{"formula": "aqueous [Cd(C2O4)(OH)(H2O)2]⁻", "case": "distorted trigonal bipyramidal, singlet, ligand bound by 2 carboxyl O; ligand, in any protonation state: oxalate", "xc": "B3LYP-D4/C-PCM with no outer waters", "highest harmonic wavenumber [cm-1]": 3830}
{"formula": "decomposition of WOF4* to WOF3* + F* over silicon-terminated tetragonal WSi2(112) with preadsorbed iodine (5.6 atoms/nm²)", "case": "1.24 nm² cell", "xc": "harmonic transition-state theory on RPBE//rev-vdW-DF2", "remark": "the surface itself rearranges; the layer has a lower arrangement that the search missed; the layer rearranges into a higher form than its reference, and a lower one may exist; may include a further rebuilding of the surface; may be too fast, as any rise to the separated fragments isn't counted; the reactant is unbound in this method, so this means little", "log10 of the forward rate constant in s⁻¹ (200 °C)": -6.0, "log10 of the forward rate constant in s⁻¹ (300 °C)": -2.8, "log10 of the forward rate constant in s⁻¹ (400 °C)": -0.6}
{"formula": "Ti2N", "sg": "P4_2/mnm", "case": "anti-rutile-type structure, in shear on (010) along [001], other stresses relaxed", "xc": "RPBE", "true shear stress (at 1.4% shear strain) [GPa]": 1.91, "true shear stress (at 3.5% shear strain) [GPa]": 4.74, "true shear stress (at 7% shear strain) [GPa]": 9.33, "true shear stress (at 10.5% shear strain) [GPa]": 13.6, "true shear stress (at 14% shear strain) [GPa]": 17.2, "true shear stress (at 17.5% shear strain) [GPa]": 19.4}
{"formula": "Si(110) with adsorbed H covering the rest of the surface", "case": "band of the scissor of SiH2 bonded to C and Ge (one mode per cell) at the reacting site after the step SiH3CH3(g) → SiH2CH3* + H* (at two bonded surface atoms (bare Ge and bare Ge)), 1.3 nm² cell", "xc": "r²SCAN+rVV10", "remark": "not checked against measurements; the product may have lower forms", "infrared intensity (per cell, field normal to the surface) [km/mol]": 0.1}
{"formula": "In-Ga-Zn oxide (amorphous, 3:1:1 metal atomic ratio)", "case": "O atom (bonded to 1 In and 2 Ga; 1.78 Å from the defect) at interstitial H (charge -1; as a hydroxyl; nearest metals Ga at 2.6 Å, Ga at 2.7 Å, In at 2.7 Å, In at 2.8 Å and In at 3.2 Å)", "xc": "HSE06 on r²SCAN geometries", "remark": "such values missed their lab check; a learned potential made the glass; metals trap two of the electrons, and in HSE06 such forms are almost never as stable as charge +1; the sign means little, as η is near 1", "quadrupole coupling C_Q of ¹⁷O [MHz]": -3.81}
{"formula": "interstitial Zn in amorphous Ti42Si8N50", "case": "relaxed from the largest voids, mean over sites", "xc": "r2SCAN meta-GGA", "remark": "not checked against measurements; a learned potential made the glass; the glass settled further at some sites", "solution energy (against bulk Zn) [eV]": 0.60}
{"formula": "HfZrO4", "sg": "Pc", "case": "C on O's site next to W on Hf's site, polar orthorhombic phase, Hf and Zr in alternate (001) planes, charge +1, spin 1/2, on the O site with 2 Hf and 1 Zr at a mean 2.11 Å, about C1 symmetry, nucleus: C with 1 W at 1.85 Å, 1 Hf at 2.36 Å and 1 Zr at 2.36 Å, part of the defect and with the most spin", "xc": "r²SCAN on HSE06 geometries", "remark": "this charge is never the stable one; in a test radical the isotropic part was over 25% off the all-electron value", "isotropic ¹³C hyperfine coupling a [MHz]": 78.0, "axial ¹³C hyperfine coupling b (A∥ = a + 2b) [MHz]": 46.8}
{"formula": "Si vacancy with added H near the interface of SiO2 on 4H-SiC(11-20)", "case": "2.3 Å into the 4H-SiC from interface 1", "xc": "HSE06 hybrid DFT", "remark": "one site in one model; shallow levels aren't counted; the passivant doesn't stay bonded at the defect; the defect moves or rebonds away from this site; its rebonding leaves an atom further out short of a bond; its depth differs with its charge", "stable charge with the Fermi level at the VBM of 4H-SiC [e]": 2, "stable charge with the Fermi level at the CBM of 4H-SiC [e]": -3}
{"formula": "Ru(acac)2(CO)2 adsorbed on Ru(10-15) precovered with 4.1 CH3 per nm²", "case": "1.69 nm² cell, acac: acetylacetonate", "xc": "RPBE//rev-vdW-DF2", "remark": "the same calculation in rev-vdW-DF2 missed its lab check on clean surfaces; an adsorbed state may be short-lived", "change in adsorption energy from the clean surface (positive if weaker) [eV]": 1.87}
{"formula": "amorphous Ga-Zn oxide (Ga:Zn = 2:1)", "case": "Zn atom (with a share of the trapped electrons; neighbours O at 2.02 and 2.14 Å; H at 1.75 Å; nearest metal Ga at 2.42 Å; 1.16 Å from the defect) at an O vacancy with one H 2.3 Å away (charge -1; as H on metal; the missing O was bonded to 2 Ga and 1 Zn; the metals nearest to the vacant site are Zn at 1.2 Å, Ga at 1.7 Å, Ga at 2.5 Å, Ga at 3.0 Å and Ga at 3.1 Å)", "xc": "r²SCAN ΔSCF", "remark": "not checked against measurements; a learned potential made the glass; metals trap two of the electrons; without the cell's charged background, about 0.2 eV higher per unit of positive charge", "core-level Zn 2p binding-energy shift (relative to its element's mean in the defect-free film) [eV]": 0.31}
{"formula": "hydroxylated monoclinic HfO2(-111), with 2.3 terminal OH and 2.3 bridging OH per nm²", "case": "band of the Hf-O stretch of OH bonded to Hf (one mode per cell) at the reacting site before the step O-H* + Si(nPr)Cl3 → O-Si(nPr)Cl2* + HCl, 1.3 nm² cell", "xc": "rev-vdW-DF2", "mean length of the stretching bonds [Å]": 2.050}
{"formula": "near-interfacial O_i defect in an a-Al2O3/a-InGaZnO4 stack", "case": "0.5 Å into the amorphous InGaZnO4 from interface 2, bonded to 1 O + 1 Zn at charge +2, bonded to 1 Al + 2 In + 1 Zn at charge -2", "xc": "r2SCAN meta-GGA", "remark": "one site in one model; includes a wider rearrangement of the stack; not converged with the cell's size; its depth differs with its charge; the same calculation in HSE06 missed its lab check", "effective correlation energy U (charge -1) [eV]": -0.39}